ωB97X-D3(BJ) predicts that the gas-phase ligand exchange GeCl4 + SiF4 → GeCl3F + SiClF3 has a r(Ge–F) for the bond formed in the first product of 1.71 angstrom, a Mayer bond order of the first product's new germanium–fluorine bond of 1.02, a Hirshfeld charge q(Ge) in the first product of 0.49 e, a d(Si–Cl) of the new bond in the second product of 2.00 angstrom, a Mayer bond order (MBO) of the newly formed Si–Cl bond in the second product of 1.28 and a Hirshfeld charge at the Si center of the second product of 0.59 e.